{"compound": "tetragonal YLaS2F2", "space_group": "P4mm, No. 99", "method": "r2SCAN", "electronic part of the relative permittivity (εel)": 5.28, "ε0 − ε∞": 12.7, "refractive index n": 2.30, "birefringence δ": 0.263, "reflectance in the transparent region below the gap": 0.155, "electronic polarisability [Å³ per formula unit]": 14.9}
{"compound": "rhombohedral AuBa2N", "space_group": "R-3m, No. 166", "system": "hole transport", "method": "HSE06 + SOC", "Seebeck coefficient S at T = 900 K and doping concentration 1e+18 cm⁻³ [μV K⁻¹]": 244, "Seebeck coefficient S at T = 900 K and doping concentration 1e+19 cm⁻³ [μV K⁻¹]": 550, "Seebeck coefficient S at T = 900 K and doping concentration 1e+20 cm⁻³ [μV K⁻¹]": 364, "Seebeck coefficient S at T = 900 K and doping concentration 1e+21 cm⁻³ [μV K⁻¹]": 172}